compound, symmetry, case, method, remark, result
CaF2 (111), -, "reaction Ca(Me2amd)2* → Ca vacancy + Ca(Me2amd)2(g) (Me2amd = N,N'-dimethylacetamidinate) at a top Ca atom (originally bonded to 7 F), 1.52 nm² cell", rev-vdW-DF2//r²SCAN+rVV10, not checked against measurements; a state may be metastable, desorption energy of the volatile etch product 4.05 eV
GaAs, F-43m, "Ge on As's site at the Ga core of the perfect 60° dislocation, Burgers vector 1/2⟨110⟩, line along ⟨110⟩, glide plane (111), core structure: glide set, with a 5/7 ring and a single period, one defect per 16.0 Å of line", dielectric-dependent r²SCAN hybrid on r²SCAN geometries, "the same calculation in r2SCAN missed its lab check in Si; includes the potential of a charged line, which depends on the cell", binding energy to the dislocation in charge state -1 (positive = attractive) 0.50 eV
diffusion of the pair of substitutional Sn and a vacancy on Cu sites along the (112)[1-10] symmetric tilt grain boundary in θ-CuAl2, -, -, r2SCAN meta-GGA, "not checked against measurements; the defect's lowest form includes an antisite, and might come apart; a path might leave an antisite behind; a lower path may exist", "Em along [1-10] 2.20 eV; Em along [11-1] 2.20 eV; migration barrier along the easiest direction, referenced to bulk 0.88 eV; migration barrier in the easiest direction minus the bulk's, plus the segregation energy 0.13 eV"
gaseous ZrF4(AsH3), -, name: (arsine)tetrafluorozirconium, G0W0@ωB97X-D3(BJ)//ωB97X-D3(BJ), not checked against measurements, "binding energy of occupied level 1, counted from the highest, with levels of like energy grouped 11.6 eV; binding energy of occupied level 2, counted from the highest, with levels of like energy grouped 14.4 eV; binding energy of occupied level 3, counted from the highest, with levels of like energy grouped 14.7 eV; binding energy of occupied level 4, counted from the highest, with levels of like energy grouped 15.3 eV; binding energy of occupied level 5, counted from the highest, with levels of like energy grouped 15.7 eV; binding energy of occupied level 6, counted from the highest, with levels of like energy grouped 15.9 eV"
"step RuCl4* → RuCl3* + Cl* on I-precovered CsCl-type RuSi(110) (Ru/Si termination, 4.1 I nm⁻²)", -, 0.97 nm² cell, rev-vdW-DF2, "this method missed its lab check on clean surfaces' barriers; the saddle has no imaginary mode on a rigid slab; the layer rearranges into a higher form than its reference, and a lower one may exist", "transition-state energy relative to the gas-phase reactant -2.32 eV; ΔEa,app (covered − clean), with gas-phase reference states 1.66 eV"
Ga vacancy with 3 extra H atoms near the Al2SiO5/GaN(0001) interface, -, "3.5 Å into the GaN from interface 1, the Ga face, (0001), of GaN against Al2SiO5", TASK, one site in one model; includes a wider rearrangement of the stack; an unsure charge correction; its depth differs with its charge; the same calculation in HSE06 missed its lab check, Fermi level position above the GaN VBM where the stable charge state changes between +6 and +5 0.37 eV; Fermi level position above the GaN VBM where the stable charge state changes between +5 and 0 0.39 eV
Si, -, "Li–Pt complex (Li_i–Pt_Si), net spin 0 μB at charge +1 and 1 μB at charge 0", HISS, the spin is unsure; such values missed their lab check, PL band width W(0 K) for electron capture by the +1 state 0.11 eV; emission bandwidth at 0 K for hole capture by a center of charge 0 0.12 eV
"H2* + O* → OH* + H* on Mo5Si3 (110), Si-terminated surface", -, -, optB88-vdW//rev-vdW-DF2, not checked against measurements, reaction energy with each species adsorbed separately -0.24 eV
homogeneous gas reaction in which CuCl and GeH4 swap ligands to yield CuH and GeH3Cl, -, -, ωB97X-D3(BJ), -, entropy change from separated reactants to the transition state on the singlet potential energy surface at 298 K and 1 bar -125.3 J/(mol K); ΔZPVE from the separated reactants to the singlet TS 2.1 kJ mol⁻¹
"Hf(N(CH3)2)4 + Si2H6 → Hf(N(CH3)2)3(SiH3) + SiH3N(CH3)2 (silylation, gas phase)", -, -, PBE0-D3(BJ)//ωB97X-D3(BJ), not checked against measurements, "ΔH‡ (298 K, singlet path, vs. separated reactants) 40.4 kJ mol⁻¹"
the reaction Al(CH3CH(CH2)CH3)3* → Al(CH3CH(CH2)CH3)2* + CH3CH(CH2)CH3* on Al/Cu-terminated η2-CuAl(001) (axes b < c < a), -, -, harmonic transition-state theory on RPBE//rev-vdW-DF2, "a pose with a barely broken bond is lower; the reactant is unbound in this method, so this means little", log10 of the forward rate coefficient in s⁻¹ at 200 °C 8.6; log10 of the forward rate coefficient in s⁻¹ at 300 °C 9.2; log10 of the forward rate coefficient in s⁻¹ at 400 °C 9.7
α-cristobalite SiO2(101) with 4.9 single silanols per nm², -, "C atom (in C6H16HfN2O; bonded to 3 H and C; one of 2 alike) of the adsorbed product of the step O-Hf(NEtMe)3* + O → O-HfO(NEtMe)2* + NEtMe (earlier: Hf(NEtMe)4 binds at O-H and loses NEtMe as HNEtMe), coverage 0.61 per nm²", r²SCAN+rVV10, the product may have lower forms, C-H bond distance 1.09 Å; r(C-C) 1.53 Å; z − z(top heavy atom of the adsorbate-free surface) 2.0 Å
"SiC (4H polytype, (11-20) face, H-covered)", -, "neutral As atom on Si's site, 1.07 nm² cell", r²SCAN+rVV10, "its k-points omit Γ, so the gap may be too wide", "highest occupied level of the slab (with As in the third atomic layer, relative to vacuum) -2.14 eV; lowest unoccupied level of the slab (with As in the third atomic layer, relative to vacuum) -2.04 eV; highest occupied level of the slab (with As in the fourth atomic layer, relative to vacuum) -2.19 eV; lowest unoccupied level of the slab (with As in the fourth atomic layer, relative to vacuum) -2.09 eV"
Al7GaN8, Cm, "Pd interstitial, an ordered alloy", HSE06 hybrid DFT, -, nearest-neighbor Pd-N distance (charge state +3) 2.12 Å; nearest-neighbor Pd-N distance (charge state +2) 2.09 Å; nearest-neighbor Pd-N distance (charge state +1) 2.02 Å; nearest-neighbor Pd-N distance (charge state 0) 2.02 Å; nearest-neighbor Pd-N distance (charge state -1) 2.00 Å; nearest-neighbor Pd-N distance (charge state -2) 2.00 Å
"SiH4* → SiH3* + H* on Ni-precovered, Si-terminated NiSi2(111) (13.0 Ni/nm²)", -, 1.15 nm² cell, rev-vdW-DF2, not checked against measurements, reaction energy with each species adsorbed separately -0.45 eV
aqueous oxidation of the Si-Si bond of SiH(OH)-SiH2 in the ring SiH(OH)(SiH2)5 (a cluster model of amorphous silicon) by peracetic acid, -, "3 further explicit waters, etchant at 1 mol/L, multistep oxidation", ωB97M-V/C-PCM//B3LYP-D4, this method missed its lab check, "G(reactant complex) − G(separated reactants) at 25 °C 26.8 kJ mol⁻¹; relative Gibbs energy of the intermediate adduct (25 °C, separated reactants taken as zero) 79.1 kJ mol⁻¹; G_rel of TS2 (Si–O formation, Si–Si and O–O scission, 25 °C, zero at isolated reactants) 92.6 kJ mol⁻¹; free energy of the product complex with respect to the isolated reactants at 25 °C -503.0 kJ mol⁻¹"